Compound & Space group & System & Theory & Valence band maximum below the vacuum level [eV] \\
\hline
Rb2UO4 & #139 & (100) facet, slab thickness = 6.5 Å & r²SCAN & 3.06 \\